[HSE06 hybrid DFT] interstitial H near the interface of pseudomorphic Al0.25Ga0.75N on GaN(0001), 5.3 Å into the GaN from interface 1, the Ga face, (0001), of GaN against Al0.25Ga0.75N, bonded to 1 N at charge +1, bonded to 3 Ga at charge -1 (remark: one site in one model; one charge is only metastable; this method missed its lab check): transition level above valence band of GaN (+1/0) = 3.72 eV, transition level below conduction band of GaN (+1/0) = -0.51 eV, transition level above valence band of Al0.25Ga0.75N (+1/0) = 3.99 eV, transition level below conduction band of Al0.25Ga0.75N (+1/0) = -0.27 eV
[TASK] near-interface N dangling bond back-bonded to three Ga for SiO2 on polar GaN faces, distance from interface 2 1.0 Å, within GaN, (000-1) N-face in contact with SiO2 (remark: one site in one model; the same calculation in HSE06 failed its lab check on Si and SiC): transition level above valence band of GaN (0/-1) = 1.19 eV
[r2SCAN meta-GGA] N vacancy with added F near the interface of Al2O3 on GaN(0001), distance from interface 1 1.5 Å, within GaN, (0001) Ga-face in contact with Al2O3 (remark: one site in one model; the same calculation in HSE06 missed its lab check): transition level above valence band of GaN (+2/0) = 1.62 eV
[HSE06 hybrid DFT] H_i at the Si3N4/GaN interface for both polarities of GaN, Si3N4 side of interface 2 between N-polar GaN(000-1) and amorphous Si3N4, depth 1.8 Å, coordinated by 1 N in the +1 charge state and 1 Si in the -1 state (remark: one site in one model; one charge is only metastable; its depth differs with its charge; this method missed its lab check): transition level above valence band of GaN (+1/-1) = 3.40 eV, transition level below conduction band of GaN (+1/-1) = -0.19 eV, transition level above valence band of amorphous Si3N4 (+1/-1) = 3.06 eV, transition level below conduction band of amorphous Si3N4 (+1/-1) = 1.38 eV